Simulation summary

With RPBE ΔSCF on r2SCAN+rVV10 geometries, we obtain for a surface Co atom (bonded to H and 9 Co, and to Si of the adsorbate; 0.1 Å above the adsorbate-free surface's top heavy atom; one of 6 alike) beside intact adsorbed trisilylamine on bare Co(0001) (coverage 1.19 per nm²) (remark: its lab check passed, but had no case like this; its calibration, in a metal, may not carry over; at best metastable, as a reacted form is lower; about the mean of a spin-split line) a core-level Co 2p3/2 binding energy (from the Fermi level, calibrated to one measured line) of 778.33 eV.